Simulation summary

Formula	Space group	Functional	Remark	Result
rhombohedral Mn₃NdO₁₂V₄	R3̄	HSE06	4f levels left out	calculated E_gap 1.6 eV
rhombohedral AsCl₆NaTl₂	R3̄	r²SCAN+rVV10	-	average net Bader charge per Na atom 0.88 e; average net Bader charge per Tl atom 0.79 e; average net Bader charge per As atom 1.39 e; average net Bader charge per Cl atom -0.64 e